Calculated properties

Within r²SCAN+U, MnNb4O12 (space group No. 1) is found to have a distance to the next valence band of its spin of 0.04 eV.

CaF8Li2Pu (space group No. 82) was studied in r2SCAN, where its distance to the next valence band of its spin equals 0.03 eV and its distance to the valence top of the other spin equals 1.73 eV.

Pb2CoPoO6 (space group P-1) was studied in r²SCAN+U, where its distance to the next valence band of its spin equals 0.07 eV.

CsF6KNb (space group No. 163) was studied in r2SCAN, where its distance to the next valence band of its spin equals 0.00 eV.

Within r²SCAN+U, SrCeInCl6 (space group P-31c) is found to have a distance to the next valence band of its spin of 0.00 eV and a distance to the valence top of the other spin of 0.64 eV.

HgMn3Cl8 (space group R-3m) was studied in r²SCAN+U+rVV10, where its distance to the next valence band of its spin equals 0.00 eV.

Ca5Co2O12Sc2 (space group No. 5) was studied in r²SCAN+U, where its distance to the next valence band of its spin equals 0.02 eV.

Within r²SCAN+U, H4K2Mn3O12P4 (space group No. 166) is found to have a distance to the next valence band of its spin of 0.01 eV.

Within r²SCAN+U, Cl6CrCuNa (space group No. 5) is found to have a distance to the next valence band of its spin of 0.37 eV.

CuF8Li5 (space group No. 166) was studied in r2SCAN, where its distance to the next valence band of its spin equals 0.00 eV.

K3MgMn2Cl9 (space group P-3m1) was studied in r²SCAN+U+rVV10, where its distance to the next valence band of its spin equals 0.00 eV.

Cs3F6V (space group No. 166) was studied in r²SCAN+U, where its distance to the next valence band of its spin equals 0.00 eV.